Ga₅Cu₃Ru in I4̄m2 by optB88-vdW (remark: doubtful: it includes the strain energy of another functional's geometry) -> energy of formation 0.1 eV/atom
VNa₃Te₄ in R3m, pressure: 1.5 GPa by DFT (PBEsol) -> volume 28 Å³/atom